First-principles data

Crystal & Space group & System & Theory & Remark & Result & experiment \\
\hline
Hf$_{2}$Ir$_{2}$Co$_{2}$InPb & P$\bar{4}$m2, #115 & - & r²SCAN & - & density of states N(E) averaged over approximately E$_{F}$ ± 0.2 eV 0.292 states/eV per atom; spin polarization P close to the Fermi level 46.84 %; largest on-site spin moment 1.670 Bohr magnetons & - \\
IrPd$_{2}$ & I4/mmm, #139 & - & HSE06 & - & density of states N(E) averaged over approximately E$_{F}$ ± 0.2 eV 1.102 states/eV per atom; mean Fermi velocity ⟨v$_{F}$⟩ 5.297 10⁵ m/s & - \\
Mg3YLu2Pd2Au & Amm2 & - & GGA-PBEsol & - & density of states N(E) averaged over approximately E$_{F}$ ± 0.2 eV 0.759 states/eV per atom & - \\
TiSnS$_{2}$Se$_{2}$ & Cm, #8 & under uniaxial strain of -2.4% in the [010] direction & TM & - & density of states N(E) averaged over approximately E$_{F}$ ± 0.2 eV 0.189 states/eV per atom & - \\
Nb2VAu2 & I4/mmm & - & optB88-vdW & - & density of states N(E) averaged over approximately E$_{F}$ ± 0.2 eV 0.784 states/eV per atom & - \\
Sn$_{3}$S$_{5}$Te & P3m1, #156 & - & TM & - & density of states N(E) averaged over approximately E$_{F}$ ± 0.2 eV 0.179 states/eV per atom & - \\
TaZn7 & Fm-3m & +1.5% uniaxial strain along [111] & r²SCAN & - & density of states N(E) averaged over approximately E$_{F}$ ± 0.2 eV 0.253 states/eV per atom; σ (uniaxial, tension positive) 2.232 GPa & - \\
Fe$_{2}$Pt$_{3}$Cu$_{2}$ & C2/m, #12 & - & r²SCAN & - & density of states N(E) averaged over approximately E$_{F}$ ± 0.2 eV 0.662 states/eV per atom; spin polarization P close to the Fermi level -53.15 %; largest on-site spin moment 3.229 Bohr magnetons & - \\
SrLaRu$_{2}$Ge$_{2}$ & P4mm, #99 & - & v2-sregTM & - & density of states N(E) averaged over approximately E$_{F}$ ± 0.2 eV 0.751 states/eV per atom & - \\
CrTi$_{2}$HfN$_{4}$ & R3m, #160 & under 8 GPa pressure & OFR2 & - & density of states N(E) averaged over approximately E$_{F}$ ± 0.2 eV 0.307 states/eV per atom; spin polarization P close to the Fermi level -23.33 %; largest on-site spin moment 2.226 Bohr magnetons & - \\
BiVF6 & R-3 & - & WC & doubtful: it relaxed to a cell whose proportions differ from the given one's by over 8% & density of states N(E) averaged over approximately E$_{F}$ ± 0.2 eV 0.881 states/eV per atom; spin polarization P close to the Fermi level 100 %; largest on-site spin moment 1.807 Bohr magnetons & - \\
Y$_{2}$TaNbSn$_{2}$ & P$\bar{4}$m2, #115 & +4.5% shear deformation between [110] and [001] & MVS & - & density of states N(E) averaged over approximately E$_{F}$ ± 0.2 eV 0.926 states/eV per atom & - \\
In2Ge & Fm-3m & - & r²SCAN & doubtful & density of states N(E) averaged over approximately E$_{F}$ ± 0.2 eV 0.229 states/eV per atom & - \\
Mo$_{2}$IrCo$_{5}$ & Amm2, #38 & - & r²SCAN & - & density of states N(E) averaged over approximately E$_{F}$ ± 0.2 eV 0.577 states/eV per atom; spin polarization P close to the Fermi level 17.15 %; largest on-site spin moment 1.144 Bohr magnetons & - \\
AuAg$_{2}$Sn$_{4}$ & C2/m, #12 & +1.5% (001) biaxial strain & HSE06 & - & density of states N(E) averaged over approximately E$_{F}$ ± 0.2 eV 0.336 states/eV per atom & - \\
W$_{2}$Ru$_{7}$Pt & P3m1, #156 & - & PBEsol+SOC & - & density of states N(E) averaged over approximately E$_{F}$ ± 0.2 eV 0.863 states/eV per atom & - \\
MnGaGe & P4/nmm & -1% biaxial strain in the (001) plane & SOGGA & - & density of states N(E) averaged over approximately E$_{F}$ ± 0.2 eV 0.611 states/eV per atom; spin polarization P close to the Fermi level -49.38 %; largest on-site spin moment 1.786 Bohr magnetons & unstrained MnGaGe (Cu2Sb type, P4/nmm): ordered moment 1.66 μB (for Mn, M(I) site) \\
NbTiMoS$_{6}$ & P3m1, #156 & - & r2SCAN+D3(BJ) & - & density of states N(E) averaged over approximately E$_{F}$ ± 0.2 eV 0.428 states/eV per atom & - \\
ScPd6Sb & P4/mmm & +2.4% biaxial strain in the (100) plane, other dimensions held & v2-sregTM & - & density of states N(E) averaged over approximately E$_{F}$ ± 0.2 eV 0.376 states/eV per atom & - \\
NbRu$_{2}$Al$_{3}$ & P4/mmm, #123 & +3.38% shear deformation between [001] and [100] & GGA-PBEsol & - & density of states N(E) averaged over approximately E$_{F}$ ± 0.2 eV 0.741 states/eV per atom; energy relative to the unstrained structure 6.309 meV atom⁻¹; σ$_{shear}$ 4.215 GPa & - \\
LaOSe$_{2}$Te & P4/nmm & - & r²SCAN & - & density of states N(E) averaged over approximately E$_{F}$ ± 0.2 eV 0.149 states/eV per atom & - \\
Al$_{5}$SiS$_{4}$ & I4/m, #87 & under 4 GPa pressure & r²SCAN & - & density of states N(E) averaged over approximately E$_{F}$ ± 0.2 eV 0.240 states/eV per atom & - \\
CoSn & Pm$\bar{3}$m, #221 & in the unit cell of CoAl & r²SCAN & - & density of states N(E) averaged over approximately E$_{F}$ ± 0.2 eV 0.776 states/eV per atom; mean Fermi velocity ⟨v$_{F}$⟩ 3.344 10⁵ m/s; second-order elastic constant C$_{12}$ 508.6 GPa; second-order elastic constant C$_{44}$ 194.8 GPa & - \\
CaCo$_{2}$Pb$_{2}$ & I4/mmm, #139 & - & r²SCAN & - & density of states N(E) averaged over approximately E$_{F}$ ± 0.2 eV 0.460 states/eV per atom; shear modulus (VRH average) 27.45 GPa; E$_{Hill}$ 73.28 GPa; second-order elastic constant C$_{11}$ 107.4 GPa; second-order elastic constant C$_{12}$ 51.09 GPa; second-order elastic constant C$_{13}$ 58.69 GPa & - \\